Computed values

We ran r2SCAN+rVV10 on NaH2S3 [No. 1] and found that its B_0 is 15 GPa.
When LaTiNbO6 [No. 19] is calculated with DFT-r2SCAN, the B_0 is 168 GPa.
When Y8Rh5O8(OH)4Se4S4 [P2/m] is calculated with r2SCAN+D4, the B_0 is 94 GPa.
When α-sodium disilicate is calculated with DFT-r2SCAN, the B_0 is 63 GPa.